First-principles data

At the r²SCAN + spin-orbit coupling level, holes in the valence band of orthorhombic Ba4InO8Sb [Cmmm] shows a highest power factor over relaxation time (300 K) of 18 ×10¹⁰ W/(m K² s), a highest power factor over relaxation time (600 K) of 24 ×10¹⁰ W/(m K² s) and a highest power factor over relaxation time (900 K) of 27 ×10¹⁰ W/(m K² s).